Simulation summary

NaYbP2S6 [P-1]; DFT-PBE; Yb spin magnetic moment ms 0.52 μ_B